{"formula": "(10-10)-oriented w-indium(III) nitride surface", "case": "12.3 Å film", "xc": "GGA-PBEsol", "mean nearest-neighbour (NN) spacing [Å]": 2.104, "film thickness (nucleus to nucleus) [Å]": 10.21, "min. internuclear distance [Å]": 2.034}
{"formula": "(100)-oriented AgCuAl surface", "sg": "I4mm, tetragonal", "case": "7.9 Å film", "xc": "GGA-PBE", "mean nearest-neighbour (NN) spacing [Å]": 2.582, "film thickness (nucleus to nucleus) [Å]": 6.423, "min. internuclear distance [Å]": 2.489}
{"formula": "TiO2", "sg": "Pnma", "case": "(001) surface, 4.5 Å film", "xc": "GGA-PBE", "mean nearest-neighbour (NN) spacing [Å]": 1.868, "film thickness (nucleus to nucleus) [Å]": 3.216, "min. internuclear distance [Å]": 1.816}
{"formula": "(11-20)-oriented ordered In0.5Ga0.5Te surface", "sg": "R-3m, rhombohedral", "case": "6.3 Å film", "xc": "DFT-LDA", "mean nearest-neighbour (NN) spacing [Å]": 2.781, "film thickness (nucleus to nucleus) [Å]": 5.266, "min. internuclear distance [Å]": 2.528}
{"formula": "ordered W0.5Mo0.5Te2", "sg": "Pmmn, orthorhombic", "case": "sheet, 2 layers", "xc": "rev-vdW-DF2", "mean nearest-neighbour (NN) spacing [Å]": 2.731, "distance between the outermost atomic planes [Å]": 10.67, "mean layer spacing [Å]": 7.035}
{"formula": "HfO2", "case": "(100) film, about 9 Å thick, with Zr for the outermost Hf", "xc": "GGA-PBEsol", "mean nearest-neighbour (NN) spacing [Å]": 2.053, "distance between the outermost atomic planes [Å]": 7.265, "nearest-neighbour distance from a substitution site to the rest of the slab [Å]": 2.018}
{"formula": "ZrC (zirconium monocarbide)", "case": "(110) film, about 8 Å thick, with Nb for the outermost Zr", "xc": "GGA-PBEsol", "mean nearest-neighbour (NN) spacing [Å]": 2.215, "distance between the outermost atomic planes [Å]": 6.452, "nearest-neighbour distance from a substitution site to the rest of the slab [Å]": 2.103}
{"formula": "(010)-oriented ordered PbS0.2Se0.8 surface", "sg": "Immm, orthorhombic", "case": "6.2 Å film", "xc": "GGA-PBE", "mean nearest-neighbour (NN) spacing [Å]": 2.808, "film thickness (nucleus to nucleus) [Å]": 3.209, "min. internuclear distance [Å]": 2.698}